Calculated properties

compound & symmetry & functional & result \\
\hline
hexagonal O3 Pt1 Sr1 & P63mc & DFT (r2SCAN) & Bader volume averaged over Sr sites 18.1 Å^3; Bader volume averaged over Pt sites 13.2 Å^3; Bader volume averaged over O sites 13.8 Å^3 \\
monoclinic Pd4 Si2 Sr3 & C2/m & DFT (r2SCAN) & Bader volume averaged over Sr sites 19.9 Å^3; Bader volume averaged over Pd sites 24.6 Å^3; Bader volume averaged over Si sites 21.8 Å^3 \\
Ni2IrZn & Pmm2 & DFT (r2SCAN) & Bader volume averaged over Ni sites 10.7 Å^3; Bader volume averaged over Ir sites 16.3 Å^3; Bader volume averaged over Zn sites 10.7 Å^3 \\
tetragonal B2 Mn5 Mo1 W2 & P4/mbm & DFT (r2SCAN) & Bader volume averaged over W sites 15.4 Å^3; Bader volume averaged over Mo sites 14.6 Å^3; Bader volume averaged over Mn sites 10.3 Å^3; Bader volume averaged over B sites 9.0 Å^3 \\
triclinic Na4ZnP6O18·6H2O & P-1 & DFT (r2SCAN) & Bader volume averaged over Na sites 9.0 Å^3; Bader volume averaged over Zn sites 8.6 Å^3; Bader volume averaged over H sites 1.8 Å^3; Bader volume averaged over P sites 2.9 Å^3; Bader volume averaged over O sites 17.4 Å^3 \\
Ba3Mg2Au4Zn2 & P-3m1 & DFT (r2SCAN) & Bader volume averaged over Ba sites 28.4 Å^3; Bader volume averaged over Mg sites 9.3 Å^3; Bader volume averaged over Au sites 40.3 Å^3; Bader volume averaged over Zn sites 21.7 Å^3 \\
monoclinic Hf2 Se6 Zr1 & C2/m & r2SCAN+rVV10 & Bader volume averaged over Hf sites 13.0 Å^3; Bader volume averaged over Zr sites 13.2 Å^3; Bader volume averaged over Se sites 32.5 Å^3 \\
monoclinic Cd5 Li2 O5 & C2/m & DFT (r2SCAN) & Bader volume averaged over Li sites 3.2 Å^3; Bader volume averaged over Cd sites 16.9 Å^3; Bader volume averaged over O sites 13.9 Å^3 \\
BaCuAl2 & R3m & DFT (r2SCAN) & Bader volume averaged over Ba sites 31.8 Å^3; Bader volume averaged over Cu sites 26.3 Å^3; Bader volume averaged over Al sites 20.8 Å^3 \\
Hf2Zr6Pd3Ag & P4/mmm & DFT (r2SCAN) & Bader volume averaged over Hf sites 17.9 Å^3; Bader volume averaged over Zr sites 17.9 Å^3; Bader volume averaged over Pd sites 23.1 Å^3; Bader volume averaged over Ag sites 24.2 Å^3 \\
triclinic Tl4H4Te2O10·10H2O & P-1 & r2SCAN+rVV10 & Bader volume averaged over Tl sites 29.8 Å^3; Bader volume averaged over H sites 1.7 Å^3; Bader volume averaged over Te sites 8.7 Å^3; Bader volume averaged over O sites 16.4 Å^3 \\
Rb3PbCl5 & Pnma & r2SCAN+rVV10 & Bader volume averaged over Rb sites 27.3 Å^3; Bader volume averaged over Pb sites 24.4 Å^3; Bader volume averaged over Cl sites 33.6 Å^3 \\
tetragonal Fe1 Ga3 Ru4 & P4/mmm & DFT (r2SCAN) & Bader volume averaged over Fe sites 10.0 Å^3; Bader volume averaged over Ru sites 16.1 Å^3; Bader volume averaged over Ga sites 10.8 Å^3 \\
orthorhombic F4 Se1 & P212121 & r2SCAN+rVV10 & Bader volume averaged over Se sites 12.2 Å^3; Bader volume averaged over F sites 15.0 Å^3 \\
orthorhombic Au3 In1 Sr2 & Fmmm & DFT (r2SCAN) & Bader volume averaged over Sr sites 19.5 Å^3; Bader volume averaged over Au sites 31.1 Å^3; Bader volume averaged over In sites 27.3 Å^3 \\
triclinic Cd1 Cl6 Fe1 K2 & P-1 & r2SCAN+U+rVV10 & Bader volume averaged over K sites 21.7 Å^3; Bader volume averaged over Cd sites 15.4 Å^3; Bader volume averaged over Fe sites 10.8 Å^3; Bader volume averaged over Cl sites 29.8 Å^3 \\
triclinic Br2 F4 Rb2 Ru1 & P-1 & DFT (r2SCAN) & Bader volume averaged over Rb sites 27.4 Å^3; Bader volume averaged over Ru sites 11.6 Å^3; Bader volume averaged over Br sites 37.7 Å^3; Bader volume averaged over F sites 16.4 Å^3 \\
AgS2O7 & P-1 & DFT (r2SCAN) & Bader volume averaged over Ag sites 16.2 Å^3; Bader volume averaged over S sites 3.8 Å^3; Bader volume averaged over O sites 16.1 Å^3 \\
hexagonal In1 Ni1 Pr1 & P-62m & DFT (r2SCAN) & Bader volume averaged over Pr sites 21.5 Å^3; Bader volume averaged over Ni sites 19.9 Å^3; Bader volume averaged over In sites 24.0 Å^3 \\
trigonal C1 Nb1 Sn1 Zr1 & P-3m1 & DFT (r2SCAN) & Bader volume averaged over Zr sites 14.0 Å^3; Bader volume averaged over Nb sites 14.1 Å^3; Bader volume averaged over Sn sites 26.5 Å^3; Bader volume averaged over C sites 13.3 Å^3 \\
monoclinic I6 Te1 Tl2 & P21/c & r2SCAN+rVV10 & Bader volume averaged over Tl sites 32.1 Å^3; Bader volume averaged over Te sites 23.1 Å^3; Bader volume averaged over I sites 45.6 Å^3 \\
monoclinic F6 K1 Rb1 & C2/m & DFT (r2SCAN) & Bader volume averaged over Rb sites 27.0 Å^3; Bader volume averaged over K sites 20.4 Å^3; Bader volume averaged over F sites 15.6 Å^3 \\
orthorhombic Ga1 Ir2 Mg2 & Immm & DFT (r2SCAN) & Bader volume averaged over Mg sites 5.8 Å^3; Bader volume averaged over Ir sites 28.8 Å^3; Bader volume averaged over Ga sites 14.9 Å^3 \\
orthorhombic B5 H2 K3 O10 & Fdd2 & DFT (r2SCAN) & Bader volume averaged over K sites 20.4 Å^3; Bader volume averaged over H sites 1.1 Å^3; Bader volume averaged over B sites 1.6 Å^3; Bader volume averaged over O sites 18.2 Å^3 \\
Ag4Al7 & C2/m & DFT (r2SCAN) & Bader volume averaged over Ag sites 19.9 Å^3; Bader volume averaged over Al sites 14.3 Å^3 \\
triclinic Ag1 O3 Se1 & P-1 & r2SCAN+rVV10 & Bader volume averaged over Ag sites 16.9 Å^3; Bader volume averaged over Se sites 15.8 Å^3; Bader volume averaged over O sites 14.6 Å^3 \\
trigonal Ni1 Ti1 & P31m & DFT (r2SCAN) & Bader volume averaged over Ti sites 10.3 Å^3; Bader volume averaged over Ni sites 16.4 Å^3 \\
orthorhombic Pd6 Pt6 Sr1 & Immm & DFT (r2SCAN) & Bader volume averaged over Sr sites 16.6 Å^3; Bader volume averaged over Pd sites 16.3 Å^3; Bader volume averaged over Pt sites 17.4 Å^3 \\
trigonal Bi2 Cu1 Ni1 & P-3m1 & DFT (r2SCAN) & Bader volume averaged over Ni sites 14.1 Å^3; Bader volume averaged over Cu sites 14.7 Å^3; Bader volume averaged over Bi sites 26.2 Å^3 \\
PdPtZn & I4mm & DFT (r2SCAN) & Bader volume averaged over Pd sites 15.4 Å^3; Bader volume averaged over Pt sites 17.5 Å^3; Bader volume averaged over Zn sites 10.2 Å^3 \\
monoclinic Au1 Ni1 Zn1 & Cm & DFT (r2SCAN) & Bader volume averaged over Ni sites 11.6 Å^3; Bader volume averaged over Au sites 18.5 Å^3; Bader volume averaged over Zn sites 11.1 Å^3 \\
monoclinic S3 Se2 Y6 Zn1 & C2/m & DFT (r2SCAN) & Bader volume averaged over Y sites 16.0 Å^3; Bader volume averaged over Zn sites 31.6 Å^3; Bader volume averaged over Se sites 30.9 Å^3; Bader volume averaged over S sites 28.1 Å^3 \\